Calculated properties

Within r2SCAN+rVV10, NbCu4S4Cl (space group C2) is found to have a ρ of 4.32 g/cm^3, an energy relative to the most stable decomposition products of -4 meV/atom and a cohesive energy of 4.38 eV/atom.
Ir2Zr2Si (space group C2/c) was studied in PBE, where its ρ equals 11.36 g/cm^3, its cohesive energy equals 7.25 eV/atom and its density of states at the Fermi energy equals 0.59 per eV per atom.
Within r2SCAN, Fe2SrO6 (space group P-31m) is found to have a ρ of 4.44 g/cm^3, an energy relative to the most stable decomposition products of -40 meV/atom and a cohesive energy of 4.91 eV/atom.
Within r2SCAN+rVV10, BiTlCs2Br6 (space group I4/m) is found to have a ρ of 4.78 g/cm^3, an energy relative to the most stable decomposition products of 25 meV/atom and a cohesive energy of 2.91 eV/atom.
Cr2BaK2O8 (space group R-3m) was studied in r2SCAN, where its ρ equals 3.68 g/cm^3, its energy relative to the most stable decomposition products equals -18 meV/atom and its cohesive energy equals 4.94 eV/atom. In experiments on it, the density is 3.63 g/cm³ (hexagonal, 298 K).
Within r2SCAN, ZnWO6Te (space group P3) is found to have a ρ of 6.61 g/cm^3, an energy relative to the most stable decomposition products of 76 meV/atom and a cohesive energy of 4.90 eV/atom.
Within r2SCAN, PbRa3O5 (space group I4/mcm) is found to have a ρ of 8.72 g/cm^3, an energy relative to the most stable decomposition products of 79 meV/atom and a cohesive energy of 4.51 eV/atom.
cubic perovskite MnKF3 (space group Pm-3m) was studied in r2SCAN+rVV10, where its ρ equals 3.47 g/cm^3, its energy relative to the most stable decomposition products equals -23 meV/atom and its cohesive energy equals 4.44 eV/atom. Experimentally, it has a density of 3.42 g/cm³ (perovskite).
Zr5SiSb3 (space group P6_3/mcm) was studied in r2SCAN, where its ρ equals 7.47 g/cm^3, its cohesive energy equals 5.42 eV/atom and its density of states at the Fermi energy equals 0.42 per eV per atom.
Within r2SCAN, GaCd2Si2As5 (space group C2) is found to have a ρ of 5.07 g/cm^3, an energy relative to the most stable decomposition products of 27 meV/atom and a cohesive energy of 3.09 eV/atom.
Within r2SCAN, Mo4K2O13 (space group P-1) is found to have a ρ of 3.91 g/cm^3, an energy relative to the most stable decomposition products of 15 meV/atom and a cohesive energy of 5.39 eV/atom.
Si (space group P2_1/m) was studied in r2SCAN, where its ρ equals 2.21 g/cm^3, its energy relative to the most stable decomposition products equals 58 meV/atom and its cohesive energy equals 4.61 eV/atom. In the lab, Si (Fd-3m) shows a cohesive energy of 450 kJ/mol (heat of vaporisation). In the lab, Si (α) shows a density of 2.33 g/cm³ (298 K).
Within r2SCAN, CrGe (space group Amm2) is found to have a ρ of 6.39 g/cm^3, a cohesive energy of 3.64 eV/atom and a density of states at the Fermi energy of 0.554 per eV per atom.
Within r2SCAN, ZrSrNaSbO6 (space group F-43m) is found to have a ρ of 5.31 g/cm^3, an energy relative to the most stable decomposition products of 7 meV/atom and a cohesive energy of 5.50 eV/atom.
AlGaLi2O4 (space group Pmn2_1) was studied in r2SCAN, where its ρ equals 3.53 g/cm^3, its energy relative to the most stable decomposition products equals 17 meV/atom and its cohesive energy equals 5.19 eV/atom.
Within r2SCAN+rVV10, K4MnTe2Cl2 (space group P42/mmc) is found to have a ρ of 2.97 g/cm^3, an energy relative to the most stable decomposition products of 30 meV/atom and a cohesive energy of 3.23 eV/atom.
Within PBE, Ga2PtRh (space group Fm-3m) is found to have a ρ of 12.37 g/cm^3, an energy relative to the most stable decomposition products of 108 meV/atom, a cohesive energy of 4.66 eV/atom and a density of states at the Fermi energy of 0.79 per eV per atom.
MnS3 (space group P63/mcm) was studied in PBE, where its ρ equals 3.45 g/cm^3, its energy relative to the most stable decomposition products equals 175 meV/atom, its cohesive energy equals 3.53 eV/atom and its density of states at the Fermi energy equals 0.34 per eV per atom.
Within r2SCAN, Cu2BeSiSe4 (space group Pc) is found to have a ρ of 5.06 g/cm^3, an energy relative to the most stable decomposition products of 8 meV/atom and a cohesive energy of 3.80 eV/atom.
Within r2SCAN, Ni5Rb2Se5 (space group I4/m) is found to have a ρ of 5.38 g/cm^3, an energy relative to the most stable decomposition products of 49 meV/atom, a cohesive energy of 3.70 eV/atom and a density of states at the Fermi energy of 0.67 per eV per atom.
Within r2SCAN, CuHfGe2 (space group P4/nmm) is found to have a ρ of 9.99 g/cm^3, an energy relative to the most stable decomposition products of -3 meV/atom, a cohesive energy of 4.94 eV/atom and a density of states at the Fermi energy of 0.38 per eV per atom.
ZrCuRbSe3 (space group Cmcm) was studied in r2SCAN+rVV10, where its ρ equals 5.31 g/cm^3, its energy relative to the most stable decomposition products equals -83 meV/atom and its cohesive energy equals 4.50 eV/atom.
MnNiLiO4 (space group Imma) was studied in r2SCAN, where its ρ equals 4.67 g/cm^3 and its cohesive energy equals 4.64 eV/atom.
Within r2SCAN+rVV10, LaCsTe4 (space group P4/nbm) is found to have a ρ of 5.53 g/cm^3, an energy relative to the most stable decomposition products of -3 meV/atom and a cohesive energy of 3.72 eV/atom.